Task: estimate the r²SCAN + Boltzmann transport with a constant mean free path result for CaCu9Cd2 (P4/mbm) (r2SCAN structure) (remark: not checked against measurements).
Answer: relative resistivity change in a transverse magnetic field (orbital effect, averaged over three axes, B times mean free path of 100 T nm) 9.1 %, relative resistivity change in a transverse magnetic field (orbital effect, averaged over three axes, B times mean free path of 1000 T nm) 120 %, ordinary (orbital) longitudinal magnetoresistance averaged over three axes at a field–mean-free-path product of 100 T nm 5.0 % and ordinary (orbital) longitudinal magnetoresistance averaged over three axes at a field–mean-free-path product of 1000 T nm 48 %